GGA-PBEsol run on P-substituted (112)[1-10] STGB (Si site) of C11b MoSi2, 1.22 solute atoms per nm² (remark: not checked against measurements) finished: segregation energy from the same sort of site in bulk MoSi2 (negative if bound) (most stable site) = -0.72 eV